MgFe2SiP [I4mm], on the lattice of CdFe2SiP
functional: vdW-DF-cx
density of states within about 0.2 eV of the Fermi level: 0.722 states/eV per atom

BaIr₂BP [I4mm, #107]
functional: DFT-LDA
density of states within about 0.2 eV of the Fermi level: 0.241 states/eV per atom

RbZnCdBO₃Cl₂ [R3, #146]
functional: MACE-MPA-0 (machine-learned potential)
transverse speed of sound in a polycrystal: 2.066 km/s
elastic Debye temperature: 238.4 K

ZnAlBTe₄ [I4̄, #82]
functional: DFT (r2SCAN)
lowest optical phonon at the zone centre (negative if imaginary): 66.24 cm⁻¹
mean electronic relative permittivity: 7.921
long-wavelength refractive index (mean over directions): 2.814
birefringence (extraordinary less ordinary index): 0.029